{"formula": "CuTiGe", "sg": "Pnma, No. 62", "xc": "DFT-HSE06", "remark": "doubtful: it includes the strain energy of another functional's geometry", "E_f [eV atom⁻¹]": -0.46}
{"formula": "BeZnSe₂", "sg": "Pmn2₁, No. 31", "xc": "DFT-HSE06", "E_f [eV atom⁻¹]": -0.88}